Calculated properties

At the r2SCAN+rVV10 level, Pt(001)/ZrO₂(001) (tetragonal zirconia type) shows an interfacial separation of 1.81 Å.
According to r2SCAN+rVV10, Pd(001)/wurtzite-type ZnO(10−10) has an interfacial separation of 1.91 Å.